DFT results

At the r2SCAN level, Sr3CaPt2Pd (R3m) shows a volume of 27.3 Å^3/atom.
According to HSE06, a neutral Mo-on-Al antisite defect (site 2 of 4) in WMoCuAl9 (P312) (36-atom supercell, elemental reference states) (remark: doubtful: it includes the strain energy of another functional's geometry) has an energy of formation of -0.33 eV.
At the r²SCAN+SOC level, a neutral vacant S site (site 3 of 3) in NbW2S3Se3 (P3m1) (36 atoms per supercell) (remark: doubtful: the cells may differ in a second way, such as a distortion that only some of them made, so their differences needn't come from the stated change) shows a density of states N(E) averaged over approximately EF ± 0.4 eV of 0.277 states/eV per atom.
According to HSE06, a (11-20)-oriented surface of Hg2ZnSTe2 (P3m1) (film thickness 4.4 Å) has a calculated E_gap of 2.35 eV.
At the HISS level, a (010)-oriented surface of GdSi (gadolinium monosilicide) (Pnma) (film thickness 3.8 Å) (remark: doubtful: it includes the strain energy of another functional's geometry) shows a surface energy of 1.25 J/m^2.
At the PBE0 level, PbBPO5 (P3121) shows a calculated largest energy gap near the Fermi level of 6.753 eV and a calculated ε(lowest unoccupied) − ε(highest occupied) of 6.753 eV.
According to PET-OMat-S (machine-learned potential), Sr2AuIn3 (Cm) (remark: without LO-TO splitting) has a highest phonon wavenumber at q = 0 (without LO–TO splitting) of 141 cm⁻¹.
At the PBEsol level, a neutral N-on-C antisite defect in Ti3HfCN3 (Pm-3m) (32 atoms per supercell) shows a density of states N(E) averaged over approximately EF ± 0.4 eV of 0.380 states/eV per atom.
At the WC level, In substituting for Ta (7-fold site) in Ta3B4 (Immm) (16.7% In) shows a density of states N(E) averaged over approximately EF ± 0.4 eV of 0.237 states/eV per atom.
According to HSE06+D3, a two-dimensional structure of GaAlSeS (P-3m1) (layer number N = 1) has a calculated minimum direct energy gap of 3.670 eV.
According to HISS+SOC, the (110) surface of In3P2Sb (Cmc21) (8.4 Å film) has an electron affinity (EA) of 3.58 eV.
At the r2SCAN level, a Mo atom occupying a Ta lattice site in A15 Ta3Au (sublattice concentration 1/24) shows a density of states N(E) averaged over approximately EF ± 0.4 eV of 1.044 states/eV per atom.